Calculated properties

| crystal | symmetry | case | functional | remark | result |
|---|---|---|---|---|---|
| Ir$_6$NiRu | P4/mmm | neutral Ir-on-Ni antisite, 32 atoms per supercell | DFT-HSE06 | - | N(E) within ~0.4 eV of E$_F$ 0.728 states/eV per atom |
| RuPt7Al8 | Pm-3m | - | DFT-HSE06 | - | theoretical energy gap 0.00 eV |
| MgV5Ru6 | Immm | - | HSE12s | - | N(E) within ~0.4 eV of E$_F$ 0.757 states/eV per atom |
| plutonium(III) oxyfluoride (PuOF) | P4/nmm | (100) surface plane, film thickness 5.9 Å | DFT-HSE06 | - | maximum local spin moment 4.335 μB |
| Pd$_2$Ta | Immm | As-for-Pd substitution, 1 in every 18 substituted | r²SCAN+D3(BJ)-ATM | - | N(E) within ~0.4 eV of E$_F$ 0.505 states/eV per atom |
| AuIn$_3$Pd$_5$ | P6$_3$/mcm | neutral Au monovacancy, 36-atom supercell, referenced to the pure elements | r²SCAN+SOC | doubtful: it includes the strain energy of another functional's geometry | formation energy E$_f$ 0.84 eV |
| Fe5CoNi4 | P4/mmm | (110) surface, 5.2 Å film | PET-OMat-S (machine-learned potential) | - | surface energy 2.47 J m-2 |
| Al$_2$CFe$_2$La$_2$ | C2/m | (010) surface plane, film thickness 4.2 Å | DFT-r2SCAN | - | N(E) within ~0.2 eV of E$_F$ 0.729 states/eV per atom |
| YMnSiN | P4/nmm | - | MACE-MPA-0 (machine-learned potential) | - | single-crystal elastic constant C44 88.00 GPa; Poisson's ratio (Hill) 0.287; longitudinal wave speed c$_L$ in a polycrystal 6.402 km s⁻¹; v$_t$ (polycrystal) 3.496 km s⁻¹; θ$_D$^el 482.2 K |
| YCo2Ge2 | Cmme | Al substituting for Co (5-fold site), 1 in 12 | DFT-r2SCAN | - | a 5.699 Å; unit-cell parameter b 5.697 Å; unit-cell parameter c 9.699 Å; mean distance between the dopant and its 5 nearest neighbours 2.525 Å; volume change per atom 1.865 % |
| Hf$_2$SSe$_5$Ta | Cm | two-dimensional (2D) nanosheet, number of layers: 2 | HSE12s | - | theoretical energy gap 0.00 eV |
| GeRh$_2$SiSr | Cmme | Al-for-Si substitution, 1 in every 6 substituted | HSE12s | - | N(E) within ~0.4 eV of E$_F$ 0.335 states/eV per atom |
| ordered Mg$_{0.5}$Zn$_{0.5}$S$_{0.5}$Se$_{0.5}$ | R3m | - | vdW-DF-cx | doubtful: it includes the strain energy of another functional's geometry | formation enthalpy -1.07 eV per atom |
| In$_2$LaMgPd$_4$ | R$\bar{3}$m | (11$\bar{2}$0) surface plane, film thickness 6.8 Å | DFT-HSE06 | doubtful: it includes the strain energy of another functional's geometry | surface energy 1.05 J m-2 |
| TaPt2Se3Te3 | Cm | (010) surface, 3.8 Å film | DFT-r2SCAN | - | surface energy 0.29 J m-2 |
| ordered CoSe$_{1.25}$S$_{0.75}$ | R3 | - | SevenNet-0 (machine-learned potential) | - | v$_t$ (polycrystal) 2.697 km s⁻¹; θ$_D$^el 359.7 K |